When TlYTe2 (space group I4/mcm, #140) (at the lattice parameters of ScTlTe2) is calculated with GGA-PBEsol, the nearest-neighbor distance averaged over all atoms is 3.093 Å and the average of the 4 shortest interatomic distances from the Y site is 2.950 Å.

When Al8Fe4Zr (space group I4/mmm, #139) (spin-restricted) is calculated with LDA (remark: doubtful: the average over energy may be far from the value at the Fermi level itself, and can even change the other way), the DOS within ~0.4 eV of EF is 0.958 states/eV per atom.

We ran r²SCAN on MoWO6 (space group Imma, #74) (remark: doubtful) and found that its direction-averaged hole mass mh (harmonic mean) is 1.597 m₀.

Measurements on NbYO4 (M fergusonite (monoclinic), C2/c) find a highest zone-centre phonon of 832 cm⁻¹ (Raman-active modes only, Raman spectroscopy). We ran GGA-PBEsol on NbYO4 (space group Cmmm, #65) (remark: without LO-TO splitting) and found that its highest-frequency Γ mode without LO–TO splitting is 785 cm-1.

We ran r²SCAN on Ti2ZrHfO8 (space group C222, #21) (+3% [010] uniaxial strain) (remark: doubtful) and found that its me* is 0.89 m₀.

We ran GGA-PBEsol on Ge7Se6Te (space group C2/m, #12) (pressurized to 1.5 GPa) and found that its volume per atom is 21.5 Å^3/atom.

When HfWTi3C5 (space group R3m) is calculated with GGA-PBEsol, the DOS within ~0.2 eV of EF is 0.236 states/eV per atom.

When Mg4As2O9 (space group P-3) (at 2 GPa) is calculated with r²SCAN, the me* is 0.40 m₀.